Task: estimate the r2SCAN result for P bound to the Ta vacancy in Ta₂N (#162) (remark: not checked against measurements; the lowest interstitial has a host atom off its site, which may take a high barrier to reach; in the undisturbed crystal it would dissolve less, bind to vacancies more strongly and perhaps move faster).
Answer: log10 of the vacancy-to-host-atom ratio at which half of the phosphorus is trapped at 100 °C -32.8, log10 of the vacancy-to-host-atom ratio at which half of the phosphorus is trapped at 400 °C -18.4 and log10 of the vacancy-to-host-atom ratio at which half of the phosphorus is trapped at 800 °C -11.8